DFT results

wurtzite aluminum nitride, Vac_Al center, charge -2, spin 1/2, about Cs symmetry, nucleus: Al with 4 N at 1.88 to 1.90 Å, 4.62 Å from the atom with the most spin, mean of 2 alike; DD-PBE0 on HSE06 geometries (remark: the sign means little, as η is near 1); ²⁷Al nuclear quadrupole coupling constant (NQCC) 2.02 MHz
θ-aluminum oxide, F_O center, charge 0, spin 1/2, on the O site with 3 Al at a mean 1.79 Å, about Cs symmetry, nucleus: Al with 6 O at 1.87 to 2.00 Å, 3.35 Å from the atom with the most spin, mean of 2 alike; PBEsol on HSE06 geometries (remark: this charge is never the stable one); ²⁷Al nuclear quadrupole coupling constant (NQCC) -2.72 MHz; Voronoi atomic spin population ρ 0.005 electrons